Simulation summary

HfZrO4 [Pmmn], (100) surface, 7.2 Å film; HSE06@PBE; computed minimum direct band gap 5.505 eV
monoclinic SiGeO4 [P2_1], (100) facet, 4.4 Å film; vdW-DF; computed minimum direct band gap 4.234 eV
Cs3RbBr2I2 [R-3m], (10-10) surface, 7.4 Å film; PBEsol0; computed minimum direct band gap 4.431 eV
Rb2CdCl4 [I4/mmm], (100) surface, 13.0 Å film; GGA-PBEsol; computed minimum direct band gap 3.331 eV
rhombohedral Cd2Hg2SeTe3 [R3m], (11-20) facet, 11.6 Å film; PBE+D3(BJ); computed minimum direct band gap 0.780 eV
InGa2As3 [Imm2], (100) surface, 4.1 Å film; HSEsol; computed minimum direct band gap 2.298 eV
InAlN2 [P3m1]; GGA-PBE; computed minimum direct band gap 1.083 eV [expt.: Al0.5In0.5N (alloy, wurtzite, P63mc): optical gap 2.56 eV (film, sputtered on sapphire, degenerate n-type 10^20-10^21 cm-3, Burstein-Moss shifted)]
In2GaAs3 [Imm2], (100) surface, 6.3 Å film; GGA-PBE; computed minimum direct band gap 0.821 eV